{"formula": "dehydrated amorphous SiO2 with strained, exposed Si sites and 1.4 free OH/nm²", "case": "C atom (bonded to 3 H and C; one of 2 alike) of intact adsorbed AlMe2(OiPr), θ = 0.69 nm⁻²", "xc": "HSE06 ΔSCF on r2SCAN+rVV10 geometries", "remark": "not checked against measurements; one small patch, and a learned potential made the glass; the surface is metastable, as it has a lower form; at best metastable, as a reacted form is lower", "core-level C 1s binding-energy shift (relative to C bonded to 3 H and C in gaseous AlMe2(OiPr)) [eV]": 0.62}
{"formula": "otherwise clean GaAs(001)-c(4×4)β", "case": "reaction Cl* → Cl(g) (desorption of a radical) at a surface As atom, a neighbouring As bears nothing, the dimer is the middle one of its block, 1.28 nm² cell", "xc": "HSE06-D3(BJ)//r2SCAN+rVV10", "remark": "not checked against measurements; the surface rearranged as it relaxed", "desorption energy [eV]": 1.92}
{"formula": "Si2Cl6 precursor or reactant on an unpassivated monoclinic ZrO2(-111) surface", "case": "coverage 0.75 per nm², reacted: split into Si2Cl4 (on O and Zr) and 2 × Cl (on Zr), 2 Si-Cl bonds opened", "xc": "ωB97M-V//r2SCAN+rVV10", "remark": "not checked against measurements; other products may be lower", "reactive adsorption energy from the gas (negative if exothermic) [eV]": -4.54}
{"formula": "melt-quenched amorphous InGaZnO4 (quench rate 270 K/ps)", "case": "O atom (bonded to 1 In, 1 Ga and 2 Zn; 2.36 Å from the defect) at interstitial H (charge +1; as a hydroxyl; nearest metals Ga at 2.4 Å, Zn at 2.5 Å, Zn at 2.6 Å, In at 2.9 Å and Zn at 2.9 Å)", "xc": "HSE06 on r2SCAN geometries", "remark": "such values missed their lab check; a learned potential made the glass; includes a lasting rearrangement of the glass", "quadrupole coupling C_Q of ¹⁷O [MHz]": 3.60}